First-principles data

[r2SCAN] Ba2YbBiO6 (space group R-3), neutral hydrogen interstitial, 30-site supercell: greatest distance moved by any host atom = 0.316 Å
[r2SCAN+D3(BJ)-ATM] paraguanajuatite (bismuth(III) selenide), bismuth-site potassium, 1 out of 14: substitution energy E_sub = 0.2 eV
[PBEsol] rock-salt YS (space group Fm-3m), (001) surface, 10.9 Å film: electron work function = 2.5 eV
[PBEsol] BaZn2B2O6 (space group P-1), Ag substituting for Zn, 1 in 6: M_tot per cell = 1 Bohr magnetons, max. atomic spin moment ms = 0.319 Bohr magnetons
[PBEsol] double perovskite Ba2ScSbO6, antimony-site tin, 1 out of 4: substitution energy E_sub = 1.5 eV
[r2SCAN] Ti4MoAl3 (space group Cm), neutral antisite molybdenum on the aluminum sublattice (next to 4 Al, 2 Mo and 6 Ti), relative to the pure elements, supercell of 32 atoms: energy of formation = 0.9 eV
[PBEsol] Mg4Pd3In (space group P4/mmm): E_form = -0.6 eV/atom
[HISS] Ag5Al, film with its surfaces parallel to the (11-20) planes, slab thickness ca. 9 Å, Miller indices {110} in the underlying cubic lattice, Au substitution at the outermost Ag positions: electron work function = 4.7 eV
[PBEsol] Zr5Te6 (space group P-3m1): E_form = -1.0 eV/atom
[LDA] Rb3K2CuSb2 (space group R-3m), rubidium-site calcium (next to 3 Cu, 4 K, 4 Rb and 3 Sb), 1 out of 12 (remark: doubtful): M_tot per cell = 0.499 Bohr magnetons, max. atomic spin moment ms = 0.028 Bohr magnetons
[vdW-DF-cx] RuCoNi (space group Pmm2), (010) surface, 12.5 Å thick: magnetic moment per atom = 0.6 μB per atom
[PBEsol] Ga2Al6P6BiSb (space group Cm): E_form = -0.3 eV/atom
[BEEF-vdW] U2Ni2In (space group P4/mbm), (100) surface, 3.7 Å film (remark: doubtful): electron work function = 3.7 eV
[PBEsol] MgPtAs (space group F-43m), neutral antisite arsenic on the platinum sublattice, 48-site supercell (remark: doubtful): average DOS within approximately ±0.4 eV of the Fermi level = 0.361 states/eV per atom
[MS0] MgCdZn2O4 (space group I-4), neutral vacancy on the zinc sublattice (site 1 of 2), 32-site supercell: M_tot per cell = 2 Bohr magnetons, max. atomic spin moment ms = 0.413 Bohr magnetons
[rev-vdW-DF2] SiSTe (space group P21/c), two-dimensional structure, 1L nanosheet: E_vac − E_CBM = 3.7 eV